Simulation summary

Task: estimate the transition-state theory on ωB97M-V//PBE0-D3(BJ) result for the gas-phase reaction Si(NEt2)4 + HF → SiF(NEt2)3 + HNEt2 (remark: not checked against measurements; the barrier from the reactants' complex may be much higher).
Answer: base-10 logarithm of the per-molecule reaction rate in s⁻¹ at 200 °C and p(co-reactant) = 100 Pa -2.5, base-10 logarithm of the per-molecule reaction rate in s⁻¹ at 300 °C and p(co-reactant) = 100 Pa -1.7 and base-10 logarithm of the per-molecule reaction rate in s⁻¹ at 400 °C and p(co-reactant) = 100 Pa -1.1

Task: estimate the transition-state theory on CCSD(T)//PBE0-D3(BJ) result for the gas-phase reaction SnEt4 + H2O → SnEt3(OH) + C2H6 (remark: not checked against measurements; the barrier from the reactants' complex may be much higher).
Answer: base-10 logarithm of the per-molecule reaction rate in s⁻¹ at 200 °C and p(co-reactant) = 100 Pa -13.9, base-10 logarithm of the per-molecule reaction rate in s⁻¹ at 300 °C and p(co-reactant) = 100 Pa -11.0 and base-10 logarithm of the per-molecule reaction rate in s⁻¹ at 400 °C and p(co-reactant) = 100 Pa -8.9

Q: What does transition-state theory on PBE0-D3(BJ) give for the gas-phase reaction SiH3(NMe2) + HF → SiH3F + HNMe2 (remark: not checked against measurements; the barrier from the reactants' complex may be much higher)?
A: The base-10 logarithm of the per-molecule reaction rate in s⁻¹ at 200 °C and p(co-reactant) = 100 Pa is 1.8, the base-10 logarithm of the per-molecule reaction rate in s⁻¹ at 300 °C and p(co-reactant) = 100 Pa is 1.9 and the base-10 logarithm of the per-molecule reaction rate in s⁻¹ at 400 °C and p(co-reactant) = 100 Pa is 1.9.

Task: estimate the transition-state theory on ωB97M(2)//PBE0-D3(BJ) result for the gas-phase reaction Si2Cl6 + NH3 → SiCl3(NH2) + SiHCl3 (remark: not checked against measurements; the barrier from the reactants' complex may be much higher).
Answer: base-10 logarithm of the per-molecule reaction rate in s⁻¹ at 200 °C and p(co-reactant) = 100 Pa -11.5, base-10 logarithm of the per-molecule reaction rate in s⁻¹ at 300 °C and p(co-reactant) = 100 Pa -9.0 and base-10 logarithm of the per-molecule reaction rate in s⁻¹ at 400 °C and p(co-reactant) = 100 Pa -7.1

Q: What does transition-state theory on ωB97M-V//PBE0-D3(BJ) give for the gas-phase reaction SbBr3 + H2O → SbBr2(OH) + HBr (remark: not checked against measurements; the saddle lies below the separated products; the barrier from the reactants' complex may be much higher)?
A: The base-10 logarithm of the per-molecule reaction rate in s⁻¹ at 200 °C and p(co-reactant) = 100 Pa is -2.7, the base-10 logarithm of the per-molecule reaction rate in s⁻¹ at 300 °C and p(co-reactant) = 100 Pa is -1.7 and the base-10 logarithm of the per-molecule reaction rate in s⁻¹ at 400 °C and p(co-reactant) = 100 Pa is -1.0.

Q: What does transition-state theory on ωB97M(2)//PBE0-D3(BJ) give for the gas-phase reaction Nb(NEt2)5 + H2O → Nb(NEt2)4(OH) + HNEt2 (remark: not checked against measurements; the barrier from the reactants' complex may be much higher)?
A: The base-10 logarithm of the per-molecule reaction rate in s⁻¹ at 200 °C and p(co-reactant) = 100 Pa is 0.7, the base-10 logarithm of the per-molecule reaction rate in s⁻¹ at 300 °C and p(co-reactant) = 100 Pa is 0.9 and the base-10 logarithm of the per-molecule reaction rate in s⁻¹ at 400 °C and p(co-reactant) = 100 Pa is 1.1.

Q: What does transition-state theory on ωB97M-V//PBE0-D3(BJ) give for the gas-phase reaction AlH3 + HF → AlH2F + H2 (remark: not checked against measurements; the reactants first form a complex; the barrier from the reactants' complex may be much higher)?
A: The base-10 logarithm of the per-molecule reaction rate in s⁻¹ at 300 °C and p(co-reactant) = 100 Pa is 6.8 and the base-10 logarithm of the per-molecule reaction rate in s⁻¹ at 400 °C and p(co-reactant) = 100 Pa is 6.4.

Q: What does transition-state theory on r²SCAN-D4//PBE0-D3(BJ) give for the gas-phase reaction GaMe2Cl + H2O → GaMeCl(OH) + CH4 (remark: not checked against measurements; the barrier from the reactants' complex may be much higher)?
A: The base-10 logarithm of the per-molecule reaction rate in s⁻¹ at 200 °C and p(co-reactant) = 100 Pa is -2.2, the base-10 logarithm of the per-molecule reaction rate in s⁻¹ at 300 °C and p(co-reactant) = 100 Pa is -1.3 and the base-10 logarithm of the per-molecule reaction rate in s⁻¹ at 400 °C and p(co-reactant) = 100 Pa is -0.7.

Q: What does transition-state theory on ωB97M-V//PBE0-D3(BJ) give for the gas-phase reaction Si(nPr)(OMe)3 + HF → Si(nPr)F(OMe)2 + MeOH (remark: not checked against measurements; the barrier from the reactants' complex may be much higher)?
A: The base-10 logarithm of the per-molecule reaction rate in s⁻¹ at 200 °C and p(co-reactant) = 100 Pa is -3.6, the base-10 logarithm of the per-molecule reaction rate in s⁻¹ at 300 °C and p(co-reactant) = 100 Pa is -2.6 and the base-10 logarithm of the per-molecule reaction rate in s⁻¹ at 400 °C and p(co-reactant) = 100 Pa is -1.9.

Q: What does transition-state theory on ωB97M(2)//PBE0-D3(BJ) give for the gas-phase reaction B(OEt)3 + HF → BF(OEt)2 + EtOH (remark: not checked against measurements; the barrier from the reactants' complex may be much higher)?
A: The base-10 logarithm of the per-molecule reaction rate in s⁻¹ at 200 °C and p(co-reactant) = 100 Pa is -5.3, the base-10 logarithm of the per-molecule reaction rate in s⁻¹ at 300 °C and p(co-reactant) = 100 Pa is -3.9 and the base-10 logarithm of the per-molecule reaction rate in s⁻¹ at 400 °C and p(co-reactant) = 100 Pa is -2.9.

Q: What does transition-state theory on ωB97M-V//PBE0-D3(BJ) give for the gas-phase reaction InCp + NH3 → In(NH2) + CpH (remark: not checked against measurements; the saddle lies below the separated products; the barrier from the reactants' complex may be much higher)?
A: The base-10 logarithm of the per-molecule reaction rate in s⁻¹ at 200 °C and p(co-reactant) = 100 Pa is -9.5, the base-10 logarithm of the per-molecule reaction rate in s⁻¹ at 300 °C and p(co-reactant) = 100 Pa is -7.3 and the base-10 logarithm of the per-molecule reaction rate in s⁻¹ at 400 °C and p(co-reactant) = 100 Pa is -5.8.

Task: estimate the transition-state theory on PBE0-D3(BJ) result for the gas-phase reaction B(OtBu)3 + NH3 → B(NH2)(OtBu)2 + tBuOH (remark: not checked against measurements; the barrier from the reactants' complex may be much higher).
Answer: base-10 logarithm of the per-molecule reaction rate in s⁻¹ at 200 °C and p(co-reactant) = 100 Pa -9.7, base-10 logarithm of the per-molecule reaction rate in s⁻¹ at 300 °C and p(co-reactant) = 100 Pa -7.6 and base-10 logarithm of the per-molecule reaction rate in s⁻¹ at 400 °C and p(co-reactant) = 100 Pa -6.1

Q: What does transition-state theory on ωB97M-V give for the gas-phase reaction AlMe2Cl + H2O → AlMe2(OH) + HCl (remark: not checked against measurements; the saddle lies below the separated products; the reactants first form a complex; the barrier from the reactants' complex may be much higher)?
A: The base-10 logarithm of the per-molecule reaction rate in s⁻¹ at 200 °C and p(co-reactant) = 100 Pa is 2.4, the base-10 logarithm of the per-molecule reaction rate in s⁻¹ at 300 °C and p(co-reactant) = 100 Pa is 2.4 and the base-10 logarithm of the per-molecule reaction rate in s⁻¹ at 400 °C and p(co-reactant) = 100 Pa is 2.5.

Q: What does transition-state theory on PBE0-D3(BJ) give for the gas-phase reaction InBr3 + H2S → InBr2(SH) + HBr (remark: not checked against measurements; the saddle lies below the separated products; the barrier from the reactants' complex may be much higher)?
A: The base-10 logarithm of the per-molecule reaction rate in s⁻¹ at 200 °C and p(co-reactant) = 100 Pa is 1.9, the base-10 logarithm of the per-molecule reaction rate in s⁻¹ at 300 °C and p(co-reactant) = 100 Pa is 2.1 and the base-10 logarithm of the per-molecule reaction rate in s⁻¹ at 400 °C and p(co-reactant) = 100 Pa is 2.2.

Q: What does transition-state theory on r²SCAN-D4//PBE0-D3(BJ) give for the gas-phase reaction Ru(EtCp)Me(CO)2 + SiH4 → Ru(EtCp)H(CO)2 + SiH3Me (remark: not checked against measurements; oxidative addition wasn't searched)?
A: The base-10 logarithm of the per-molecule reaction rate in s⁻¹ at 200 °C and p(co-reactant) = 100 Pa is -19.4, the base-10 logarithm of the per-molecule reaction rate in s⁻¹ at 300 °C and p(co-reactant) = 100 Pa is -15.6 and the base-10 logarithm of the per-molecule reaction rate in s⁻¹ at 400 °C and p(co-reactant) = 100 Pa is -12.9.

Task: estimate the transition-state theory on ωB97M-V//PBE0-D3(BJ) result for the gas-phase reaction TiEt4 + H2O → TiEt3(OH) + C2H6 (remark: not checked against measurements; the barrier from the reactants' complex may be much higher).
Answer: base-10 logarithm of the per-molecule reaction rate in s⁻¹ at 200 °C and p(co-reactant) = 100 Pa -0.6, base-10 logarithm of the per-molecule reaction rate in s⁻¹ at 300 °C and p(co-reactant) = 100 Pa -0.3 and base-10 logarithm of the per-molecule reaction rate in s⁻¹ at 400 °C and p(co-reactant) = 100 Pa 0.0

Q: What does transition-state theory on CCSD(T)//PBE0-D3(BJ) give for the gas-phase reaction TeEt2 + H2O → TeEt(OH) + C2H6 (remark: not checked against measurements; the barrier from the reactants' complex may be much higher)?
A: The base-10 logarithm of the per-molecule reaction rate in s⁻¹ at 200 °C and p(co-reactant) = 100 Pa is -27.6, the base-10 logarithm of the per-molecule reaction rate in s⁻¹ at 300 °C and p(co-reactant) = 100 Pa is -22.2 and the base-10 logarithm of the per-molecule reaction rate in s⁻¹ at 400 °C and p(co-reactant) = 100 Pa is -18.5.

Q: What does transition-state theory on r²SCAN-D4//PBE0-D3(BJ) give for the gas-phase reaction Ge(OtBu)4 + H2S → Ge(OtBu)3(SH) + tBuOH (remark: not checked against measurements; the barrier from the reactants' complex may be much higher)?
A: The base-10 logarithm of the per-molecule reaction rate in s⁻¹ at 200 °C and p(co-reactant) = 100 Pa is -8.3, the base-10 logarithm of the per-molecule reaction rate in s⁻¹ at 300 °C and p(co-reactant) = 100 Pa is -6.5 and the base-10 logarithm of the per-molecule reaction rate in s⁻¹ at 400 °C and p(co-reactant) = 100 Pa is -5.1.

Q: What does transition-state theory on ωB97M(2)//PBE0-D3(BJ) give for the gas-phase reaction Ti(OiPr)4 + SiH4 → TiH(OiPr)3 + SiH3(OiPr) (remark: not checked against measurements; the saddle lies below the separated products; a lower saddle may have been missed)?
A: The base-10 logarithm of the per-molecule reaction rate in s⁻¹ at 200 °C and p(co-reactant) = 100 Pa is -4.3, the base-10 logarithm of the per-molecule reaction rate in s⁻¹ at 300 °C and p(co-reactant) = 100 Pa is -3.2 and the base-10 logarithm of the per-molecule reaction rate in s⁻¹ at 400 °C and p(co-reactant) = 100 Pa is -2.4.

Task: estimate the transition-state theory on ωB97M(2)//PBE0-D3(BJ) result for the gas-phase reaction InMe3 + H2S → InMe2(SH) + CH4 (remark: not checked against measurements; the barrier from the reactants' complex may be much higher).
Answer: base-10 logarithm of the per-molecule reaction rate in s⁻¹ at 200 °C and p(co-reactant) = 100 Pa -2.5, base-10 logarithm of the per-molecule reaction rate in s⁻¹ at 300 °C and p(co-reactant) = 100 Pa -1.6 and base-10 logarithm of the per-molecule reaction rate in s⁻¹ at 400 °C and p(co-reactant) = 100 Pa -1.0

Q: What does transition-state theory on CCSD(T)//PBE0-D3(BJ) give for the gas-phase reaction Sn(tBu)(NMe2)3 + NH3 → Sn(NH2)(NMe2)3 + isobutane (remark: not checked against measurements; the barrier from the reactants' complex may be much higher)?
A: The base-10 logarithm of the per-molecule reaction rate in s⁻¹ at 200 °C and p(co-reactant) = 100 Pa is -19.6, the base-10 logarithm of the per-molecule reaction rate in s⁻¹ at 300 °C and p(co-reactant) = 100 Pa is -15.8 and the base-10 logarithm of the per-molecule reaction rate in s⁻¹ at 400 °C and p(co-reactant) = 100 Pa is -13.0.

Task: estimate the transition-state theory on r²SCAN-D4//ωB97M-V result for the gas-phase reaction Y(iPr-fmd)3 + H2O → Y(OH)(iPr-fmd)2 + HiPr-fmd (iPr-fmd: N,N'-diisopropylformamidinato) (remark: not checked against measurements; the saddle lies below the separated products; the reactants first form a complex; the barrier from the reactants' complex may be much higher; at the collision or kT/h limit).
Answer: base-10 logarithm of the per-molecule reaction rate in s⁻¹ at 200 °C and p(co-reactant) = 100 Pa 7.0 and base-10 logarithm of the per-molecule reaction rate in s⁻¹ at 300 °C and p(co-reactant) = 100 Pa 6.9

Task: estimate the transition-state theory on PBE0-D3(BJ) result for the gas-phase reaction MoO2Br2 + H2 → MoO2HBr + HBr (remark: not checked against measurements).
Answer: base-10 logarithm of the per-molecule reaction rate in s⁻¹ at 200 °C and p(co-reactant) = 100 Pa -11.2, base-10 logarithm of the per-molecule reaction rate in s⁻¹ at 300 °C and p(co-reactant) = 100 Pa -8.5 and base-10 logarithm of the per-molecule reaction rate in s⁻¹ at 400 °C and p(co-reactant) = 100 Pa -6.6

Task: estimate the transition-state theory on r²SCAN-D4//PBE0-D3(BJ) result for the gas-phase reaction Rh(acnac)3 + NH3 → Rh(NH2)(acnac)2 + Hacnac (acnac: 4-methylamino-3-penten-2-onato) (remark: not checked against measurements; the saddle lies below the separated products; the barrier from the reactants' complex may be much higher).
Answer: base-10 logarithm of the per-molecule reaction rate in s⁻¹ at 200 °C and p(co-reactant) = 100 Pa -5.6, base-10 logarithm of the per-molecule reaction rate in s⁻¹ at 300 °C and p(co-reactant) = 100 Pa -2.8 and base-10 logarithm of the per-molecule reaction rate in s⁻¹ at 400 °C and p(co-reactant) = 100 Pa -1.3